Simulation summary

formula	space group	method	remark	result
Mn2GeSe5	P-1	r²SCAN+rVV10	-	volume 22.2 Å³ per atom
Sr₂V₂O₅	Ama2	r²SCAN+U	the magnetic order is undecided	magnetic moment 0.22 μB per atom
Ca₄RuO₆	R-3c	PBEsol+DMFT at 600 K	-	magnetic ions' share of the states at the poorer edge of the gap by DMFT, taken as 0 if there is no gap or a wide band sets it 70 %; quasiparticle weight by DMFT 0.00
Cr3GeTe3	P63/m	r²SCAN	-	bulk modulus 42 GPa
Ge₃WN₆	P2₁	r²SCAN	-	formation energy -0.07 eV per atom
PdTaBO₆	Pna2₁	r²SCAN	-	density 7.19 g/cm³; energy above competing phases 241 meV/atom; cohesive energy 5.78 eV/atom
KIrO4	I41/amd	HSE06	-	volume 19.2 Å³ per atom
NbP₂Se₆	P1	r²SCAN+rVV10	-	shear modulus 14 GPa; Young's modulus 35 GPa